Calculated properties

compound; symmetry; case; measured; theory; remark; result
RbPt5Ge2; P4/mmm; -; -; r²SCAN; -; "shear modulus 28 GPa; Young's modulus 72 GPa"
Sr15CaY8Ta8O48; #82; -; -; r²SCAN; -; formation energy -3.47 eV per atom
AcMgGa2; #62; -; -; GGA-PBEsol; -; net magnetic moment 0.00 μB per atom
Mn5Fe; #123; elements: metals; -; r²SCAN; -; energy of the cheapest swap of two unlike atoms 0.17 eV
Rh3Si4; Pnma; (111) surface; -; r²SCAN; -; surface energy 1.66 J/m²
potassium calcium iodide (KCaI3); #63; -; -; r2SCAN+U ΔSCF, scaled to measurement; -; "energy of Ce³⁺'s lowest 4f-5d absorption 3.13 eV; energy of Ce³⁺'s 5d-4f emission 3.03 eV"
Cr2Rh3; #139; (107) face; -; r2SCAN+rVV10; -; surface energy 2.56 J/m²
V12Al3C8; #193; (0001) face; -; r²SCAN; -; surface energy 2.49 J/m²
Ti5Rh6Al; #71; -; -; r²SCAN; -; "density 8.44 g/cm³; energy above competing phases 14 meV/atom; cohesive energy 5.86 eV/atom; states at Fermi level 0.67 per eV per atom"
Zr2CoP; #11; (012) face; -; r²SCAN; -; surface energy 1.64 J/m²
Sr32V7WN32; P1; -; -; r²SCAN; -; "shear modulus 34 GPa; Young's modulus 88 GPa"
CsAuSnS3; P4/mcc; -; -; HSE; -; "calculated least direct gap 2.96 eV; calculated band gap with spin-orbit coupling 2.78 eV"
ZnGaAsS; #160; -; -; HSE; -; formation energy -0.67 eV per atom
Cd5SeS4; R3m; -; -; HSE06 with spin-orbit coupling where it matters, averaged at 300 K; -; mean hole mass in HSE06 0.64 mₑ
CuV5O12; C2/m; -; -; r²SCAN; -; net magnetic moment 0.11 μB per atom
Cu2GeTe2Se; #44; (010) face, sites: 1; -; RPA, on RPBE's structures; relaxed again to a volume 9% larger than its try's; adsorption energy of O in the RPA 1.59 eV
TiW7; P4/mmm; (112) surface; -; r²SCAN; -; work function 4.81 eV
VNiGe; #62; -; -; r²SCAN; -; "largest atomic moment 1.72 μB; magnetisation 0.00 T; size of the spin polarisation at Fermi level 0.00 %; lead of parallel spins over the best other order -109 meV per magnetic atom"
Al3BC3; P63/mmc; -; Al3BC3 (phase not stated): density 2.58 g/cm³ (ceramic); r²SCAN; -; "density 2.68 g/cm³; energy above competing phases 6 meV/atom; cohesive energy 5.91 eV/atom"
MgHgS2; #115; -; -; r2SCAN, averaged at 300 K, over all directions; -; mean hole mass 1.03 mₑ
ScZn11Al; Imm2; species: H2O; -; r²SCAN; -; "energy given off on taking up H2O 3.25 eV per molecule; mass that the first step takes up as H2O 1.5 %"
Cd4Te3Se; #25; bands: hse06, direction: fastest, kelvin: 300, field: 100, length: 50; -; ensemble Monte Carlo (on r2SCAN's valleys corrected by HSE06); -; "maximum drift velocity of electrons 1.48 10⁷ cm/s; field at which electrons reach 90% of their maximum velocity 11 kV/cm; field at the electrons' peak velocity 15 kV/cm; fall of the electrons' velocity between the field of its maximum and twice that field 32 %; drift velocity of electrons at 100 kV/cm 0.51 10⁷ cm/s; mean energy of electrons at 100 kV/cm 1.150 eV"
Pd3Se4; #166; (0001) face, slab: large; -; RPBE; relaxed again to a volume 11% larger than its try's; "adsorption energy of OH by RPBE 0.88 eV; adsorption energy of OOH by RPBE 4.10 eV; adsorption energy of OH less that of OOH by RPBE -3.217 eV"
SrRh6Si3As; #187; -; -; r²SCAN; -; volume 15.0 Å³ per atom
HfPdGa; P-62m; (11-21) surface; -; r²SCAN; -; surface energy 1.67 J/m²
copper manganite (CuMn2O4); #141; (110) face; -; r²SCAN; -; surface energy 0.56 J/m²
Fe13Co3; #123; (110) face; -; r²SCAN; on the Fe side of (110), next to Fe; "barrier to splitting adsorbed H2O in r2SCAN 0.47 eV; energy of H2O's fragments side by side in r2SCAN -2.09 eV; transition-state energy for splitting H2O in r2SCAN -0.038 eV"
MgGeTeO6; #149; -; -; HSE; -; calculated least direct gap 4.80 eV
EuB2O4; Pbcn; -; -; r²SCAN; the magnetic order is undecided; "largest atomic moment 6.76 μB; magnetisation 0.96 T; lead of parallel spins over the best other order 0.0 meV per magnetic atom"
Sc4CoNi2; R-3m; -; -; r²SCAN; -; bulk modulus 89 GPa
calcium tungsten oxide (CaWO4); #88; -; -; r2SCAN+U ΔSCF, scaled to measurement; -; estimated energy of Ce³⁺'s lowest 4f-5d absorption 3.49 eV
Y2SiP; #63; -; -; optB86b-vdW; -; "density 4.44 g/cm³; energy above competing phases 17 meV/atom; states at Fermi level 0.32 per eV per atom"